Computed values

At the rSCAN level, Zn5HgTe6 (#6) shows an electron band mass of 0.09 m_0.